DFT results

O vacancy in a stack of orthorhombic Hf0.5Zr0.5O2 between TiN(111) electrodes, 1.4 Å from the outermost electrode layer at interface 2, site with 2 Hf + 3 Ti nearest neighbours, areal density 6.3×10¹³ cm⁻² by DFT (r2SCAN) (remark: one site in one model; the oxide holds a little charge at the Fermi level; only its sign was checked against measurements) → shift of the electron barrier (positive if the effective work function rises) 0.01 eV
interstitial-type H defect in an electrode/dielectric/electrode stack of Pt(111) and amorphous HfO<sub>2</sub>, in the electrode, 3.0 Å from interface 1, 9.9×10¹³ cm⁻² by hybrid DFT (HSE06) (remark: one site in one model; run without spin; only its sign was checked against measurements) → shift of the electron barrier (positive if the effective work function rises) 0.02 eV
F on O's site in a stack of amorphous HfO2 between TiN(001) electrodes, 4.5 Å from the electrode's outer plane at interface 1, in the amorphous HfO2, at a site bonded to 3 Hf, 8.6×10¹³ per cm² by hybrid DFT (HSE06) (remark: one site in one model; includes a wider rearrangement of the stack; only its sign was checked against measurements) → shift of the electron barrier (positive if the effective work function rises) -0.09 eV
V_N in a TiN(001)/a-ZrO<sub>2</sub>/TiN(001) stack, outermost electrode layer at interface 1, site coordinated by 5 Ti, 8.6×10¹³ cm⁻² by LAK (remark: one site in one model; the oxide holds a little charge at the Fermi level; only its sign was checked against measurements) → shift of the electron barrier (positive if the effective work function rises) -0.03 eV
oxygen vacancy in a metal-insulator-metal structure with amorphous Al<sub>2</sub>O<sub>3</sub> and Ru(0001) electrodes, in a-Al<sub>2</sub>O<sub>3</sub>, 3.5 Å from the outermost atomic plane of the electrode at interface 1, coordinated by 3 Al, 10.5×10¹³ cm⁻² by LAK (remark: one site in one model; includes a wider rearrangement of the stack; only its sign was checked against measurements) → shift of the electron barrier (positive if the effective work function rises) -0.21 eV
V_N in a TiN(001)/a-Ta<sub>2</sub>O<sub>5</sub>/TiN(001) stack, site in the electrode's interface layer (interface 1), CN(Ta) = 1, CN(Ti) = 5, 8.6×10¹³ cm⁻² by hybrid DFT (HSE06) (remark: one site in one model; the oxide holds a little charge at the Fermi level; only its sign was checked against measurements) → shift of the electron barrier (positive if the effective work function rises) -0.01 eV
Al_W in W(110)/a-HfO2/W(110) (O excess of 6.2 nm⁻²), outermost electrode layer at interface 1, site coordinated by 2 O + 6 W, 8.8×10¹³ cm⁻² by DFT (PBEsol) (remark: one site in one model; includes a wider rearrangement of the stack; only its sign was checked against measurements) → shift of the electron barrier (positive if the effective work function rises) 0.01 eV
F substituting for O in an orthorhombic Hf<sub>0.5</sub>Zr<sub>0.5</sub>O<sub>2</sub> capacitor with W(001) electrodes, 2.2 Å from the outermost electrode layer at interface 2, site with 1 W + 2 Zr nearest neighbours, areal density 7.5×10¹³ cm⁻² by hybrid DFT (HSE06) (remark: one site in one model; includes a wider rearrangement of the stack; only its sign was checked against measurements) → shift of the electron barrier (positive if the effective work function rises) 0.01 eV
interstitial-type O defect in an electrode/dielectric/electrode stack of Mo(110) and amorphous Al<sub>2</sub>O<sub>3</sub>, in the electrode, 3.3 Å from interface 1, 8.9×10¹³ cm⁻² by DFT (PBEsol) (remark: one site in one model; only its sign was checked against measurements) → shift of the electron barrier (positive if the effective work function rises) -0.04 eV
an O vacancy in a stack of monoclinic HfO2(001) between TaN(001) electrodes, 1.9 Å from the electrode's outer plane at interface 2, at a site bonded to 2 Hf + 1 Ta, 7.5×10¹³ per cm² by DFT (r2SCAN) (remark: one site in one model; includes another atom's leaving its site; only its sign was checked against measurements) → shift of the electron barrier (positive if the effective work function rises) -0.06 eV
interstitial O in a stack of amorphous Al2O3 between W(110) electrodes, 3.5 Å inside the electrode from interface 1, 8.8×10¹³ per cm² by hybrid DFT (HSE06) (remark: one site in one model; only its sign was checked against measurements) → shift of the electron barrier (positive if the effective work function rises) -0.02 eV
V_O in a TiN(001)/a-Al<sub>2</sub>O<sub>3</sub>/TiN(001) stack, in a-Al<sub>2</sub>O<sub>3</sub>, 3.8 Å from the outermost atomic plane of the electrode at interface 1, coordinated by 3 Al, 8.6×10¹³ cm⁻² by LAK (remark: one site in one model; includes a wider rearrangement of the stack; another form of the defect shifts it differently; only its sign was checked against measurements) → shift of the electron barrier (positive if the effective work function rises) 1.09 eV